First-principles data

Calculations on Cu3Au-type Pd3Sn (+1% uniaxial strain along [111], other dimensions held) with HSE06 yield a calculated VBM–CBM gap of 0.00 eV.

Calculations on rock-salt YSe (-2% biaxial strain in the (001) plane) with PBEsol yield a mass density of 6.296 g/cm³, a mean nearest-neighbor separation of 2.785 Å, a smallest first-neighbour distance of yttrium of 2.785 Å, a maximum first-shell bond length around yttrium of 2.854 Å and a perpendicular strain ε⊥ along the (001) normal of 0.412 %.

Calculations on Fe3RhCo2 (space group Pmma) with PBE yield a formation energy per atom of -0.04 eV per atom.

Calculations on SrTiO3 (space group Pm) (on the lattice of BaTiO3) with HSEsol yield a calculated VBM–CBM gap of 3.39 eV. As measured, unstrained SrTiO3 (cubic perovskite) has a band gap of 3.3 eV (stated as direct at zone centre).